First-principles data

PW6B95-D3(BJ)//ωB97X-D3(BJ) predicts that the product complex of the gas-phase reaction Ti(N(CH3)2)4 + Si(NH2)4 → Ti(NHSi(NH2)3)(N(CH3)2)3 + HN(CH3)2 (singlet; second reactant: a molecular model of an amino group; surface modeled: silicon nitride) (remark: not checked against measurements) has a ΔH_298 with respect to the isolated reactants of -45.0 kJ mol⁻¹. r2SCAN+rVV10//rev-vdW-DF2 gives the reaction HI* → H* + I* on N-terminated ε-TaN(10-11) (remark: the same calculation in rev-vdW-DF2 missed its lab check) a forward barrier Ea,fwd, referenced to the adsorbed reactant of 0.19 eV and an apparent activation barrier, referenced to the gas-phase reactant of -1.04 eV. optB86b-vdW on r2SCAN geometries predicts that diffusion of interstitial Cu in hexagonal hafnium diboride (HfB2) (P6/mmm) (remark: not checked against measurements) has a migration barrier within the (001) plane of 2.59 eV, a barrier to long-range 3D migration of 2.79 eV, a ΔE (true interstitial − most stable form, on a host atom's site) of 2.22 eV and a migration barrier for purely interstitial diffusion, without occupying a host lattice site of 0.37 eV. transition-state theory on rev-vdW-DF2//r2SCAN+rVV10 gives the reaction H* + H* → H2(g) (recombinative desorption) at the two atoms of one dimer (Si-H and Si-H) on otherwise clean Si(001)-2×1, with one As atom just under the site (2.36 nm² cell) (remark: r2SCAN+rVV10 missed its lab check on barriers) a log10 of the rate constant in s⁻¹ at 400 °C of -4.3, a log10 of the rate constant in s⁻¹ at 600 °C of -0.2, a log10 of the rate constant in s⁻¹ at 800 °C of 2.4 and a log10 of the rate constant in s⁻¹ at 1000 °C of 4.1. PBEsol ΔSCF on r2SCAN+rVV10 geometries predicts that an O atom (bonded to C, and to Ti of the surface) of intact adsorbed CO on bare TiSi2 (001) substrate (C54 phase) (θ = 0.64 nm⁻²) (remark: its lab check passed, but had no case like this; the thin slab distorts; the surface is metastable, as it has a lower form) has an O 1s core-level binding energy relative to EF (calibrated against one experimental peak) of 530.79 eV. ωB97X-D3(BJ) predicts that gaseous SnCp2 (name: bis(cyclopentadienyl)tin) has a shortest distance from the central tin atom to a ligand carbon atom of 2.487 Å, a longest center-to-ligand Sn–C distance of 2.899 Å and a Cnt–Sn–Cnt angle (Cnt = cyclopentadienyl centroid) of 143 °. harmonic transition-state theory on rev-vdW-DF2 predicts that the reaction N2H4* → 2 NH2* on Ru(10-15) (remark: this method missed its lab check on barriers) has a log₁₀ of the forward rate constant kf (s⁻¹) at 200 °C of 10.9, a log₁₀ of the forward rate constant kf (s⁻¹) at 300 °C of 11.3, a log₁₀ of the forward rate constant kf (s⁻¹) at 400 °C of 11.7, a lg(k_rev/s⁻¹) at 300 °C, site-normalised, unit coverages of -10.9 and a log10 of the reaction probability per gas-surface collision at 300 °C of 0.0. rev-vdW-DF2 predicts that substitutional Ga on the W site in freestanding 2H-WS2 monolayer (remark: such values missed their lab check) has a double acceptor level (-/2-) above Ev of 1.97 eV, a double acceptor level (-/2-) below Ec of -0.11 eV and a (-1/-2) transition level referenced to vacuum of -3.96 eV. RPBE//rev-vdW-DF2 gives *CH2C(O)O → *CHC(O)O + *H over Rh(111) (remark: not checked against measurements) a reaction energy with each species adsorbed separately of 0.11 eV. DD-PBE0 on HSE06 geometries gives Re_i in diamond cubic silicon (Fd-3m) (charge 0, spin 1/2, about D2 symmetry, nucleus: Si with 4 Si at 2.35 to 2.36 Å, 4.5 Å from the atom with the most spin, mean of 4 alike, the lower in isotropic coupling's size of 2 such) (remark: sensitive to the k-mesh; the isotropic part lacks core polarization) an isotropic hyperfine interaction with the ²⁹Si nucleus of -11.2 MHz and an axial spin-dipolar term b of the ²⁹Si A-tensor (A∥ = a_iso + 2b) of -0.46 MHz. r2SCAN with HSE06 band edges gives Fe on Al's site in zinc-blende AlAs (F-43m) (with the pure elements as reservoirs) (remark: not checked against measurements) a defect formation enthalpy with the Fermi energy at midgap of 2.02 eV and a favored charge state for the Fermi level at the gap center of 0.00 e. PBEsol + dilute-defect thermodynamics predicts that cubic Al2Sc (Fd-3m) (Al-rich by 0.2 at.%) (remark: the same calculation in r2SCAN missed its lab check on diffusion in compounds; a lower path may exist) has an Ea = E_f + Em for diffusion by the Al interstitial mechanism at 300 °C, effective value of 3.32 eV and an Ea = E_f + Em for diffusion by the Sc interstitial mechanism at 300 °C, effective value of 5.84 eV. r2SCAN+rVV10 gives the reaction O-H* + SiMe3(NMe2) → O-SiMe3* + HNMe2 (SiMe3(NMe2) = (dimethylamino)trimethylsilane) on amorphous Si2N2O surface terminated with 1.7 NH2, 3.4 OH and 3.4 NH groups per nm² (in-plane cell area 1.18 nm²) (remark: this method missed its lab check on barriers; its edge-sharing tetrahedra may be unusually reactive; one patch of a glass that a learned potential made; the slab has a lower form) a surface reaction barrier starting from the adsorbed state of 0.50 eV and an ETS relative to the separated reactants of -0.30 eV. rev-vdW-DF2 gives supported Co_5 cluster on bare β-phase Si3N4(0001) (non-reacted adsorption configuration) (remark: the same calculation in r2SCAN+rVV10 missed its lab check; an atom lies within the surface; the surface is metastable, as it has a lower form) an energy of the heaped or upright form less the flat-lying form of 0.29 eV. r2SCAN-D4//PBE0-D3(BJ) gives the gas-phase reaction WCl5(NMe2) → WCl4(NMe2) + Cl a bond dissociation enthalpy, ΔH_298 of 247.4 kJ mol⁻¹. HISS gives oxygen vacancy in amorphous In–Ga–O (In:Ga = 1:1) (S2 (180-atom structural model)) (remark: a learned potential made the glass; not checked against measurements; corrected for the glass's own relaxation) a long-range Em from the lowest-energy site in the +2 charge state of 1.41 eV. rev-vdW-DF2 gives the elementary step SiHI* + * → SiH* + I* on NbSi2(10-12) with Si termination (remark: the saddle is mainly another motion than the bond's breaking) a dTS(Si-I), breaking bond of 2.63 Å, a magnitude of the TS imaginary frequency with the slab atoms held fixed of 10 1/cm, a net atomic Bader charges summed over the adsorbate in the transition state of -0.23 e and a zero-point vibrational energy correction to the forward reaction barrier of 0.01 eV. HSE06 on r2SCAN geometries predicts that a Zn atom (bonded to 4 O; 2.81 Å from the defect) at interstitial H (charge -1; as a hydroxyl; nearest metals Ga at 2.5 Å, In at 2.8 Å, Zn at 2.8 Å, Zn at 3.2 Å and Ga at 3.3 Å) in amorphous In-Ga-Zn oxide (In:Ga:Zn = 3:1:2) (remark: such values missed their lab check; a learned potential made the glass; it may ionize in a larger cell; metals trap two of the electrons, and in HSE06 such forms are almost never as stable as charge +1; the sign means little, as η is near 1) has a nuclear quadrupole coupling constant C_Q of ⁶⁷Zn of -24.3 MHz. r2SCAN predicts that an O atom (bonded to 2 In and 1 Ga; 2.98 Å from the defect) at interstitial H (charge +1; as a hydroxyl; nearest metals Zn at 2.5 Å, Zn at 2.5 Å, In at 2.6 Å, Zn at 2.7 Å and In at 2.7 Å) in a-In–Ga–Zn–O with cation ratio In:Ga:Zn = 1:1:4 (remark: not checked against measurements; a learned potential made the glass; includes a lasting rearrangement of the glass; without the cell's charged background, about 0.2 eV higher per unit of positive charge; with the core hole its sign may differ) has an O 1s XPS binding energy shift (initial-state approximation) referenced to the mean of all O sites in the defect-free film of -0.26 eV and a defect-induced initial-state shift in the O 1s binding energy of the same atom of 0.00 eV. r2SCAN predicts that the Σ7 (21-30) twin boundary in WC-type WC has a closest C-C approach of 2.69 Å, a closest C-W approach of 2.09 Å and a closest W-W approach of 2.73 Å. harmonic transition-state theory on rev-vdW-DF2 gives the decomposition of CH3CH2CHC* into CH3CHCHC* and H* over Ni/Si-terminated NiSi(010) (lattice constants ordered b < a < c) (remark: this method missed its lab check on barriers) a log₁₀ of the forward rate constant kf (s⁻¹) at 200 °C of 6.4, a log₁₀ of the forward rate constant kf (s⁻¹) at 300 °C of 7.6, a log₁₀ of the forward rate constant kf (s⁻¹) at 400 °C of 8.5 and a lg(k_rev/s⁻¹) at 300 °C, site-normalised, unit coverages of 5.2. CCSD(T)//ωB97X-D3(BJ) gives the gas-phase ligand exchange WOCl4 + AlH(CH3)2 → WH(O)Cl3 + Al(CH3)2Cl (remark: not checked against measurements; one step's saddle wasn't found in DFT; its basis overbinds saddles with such heavy atoms, so the barrier is probably too low) an enthalpy change at 298 K from the separated reactants to the singlet activated complex of step 2 of 2 of -96.0 kJ mol⁻¹. r2SCAN predicts that Na diffusing by the vacancy mechanism in cubic zirconium nitride (ZrN) (Fm-3m) (on the Zr sublattice, in a pair with one Zr vacancy) (remark: not checked against measurements) has a binding energy of the solute–vacancy pair (positive values mean binding) of -0.02 eV. dielectric-dependent range-separated hybrid r2SCAN predicts that Sb on Sn's site in free-standing monolayer SnO (remark: one charge is never the lowest in HSE06 (negative U); such values missed their lab check) has a donor level (+/0) above Ev of 3.44 eV, a donor level (+/0) below Ec of 2.18 eV, a (+1/0) transition level referenced to vacuum of -3.62 eV, an acceptor level (0/-) above Ev of 3.32 eV, an acceptor level (0/-) below Ec of 2.30 eV and a (0/-1) transition level referenced to vacuum of -3.74 eV.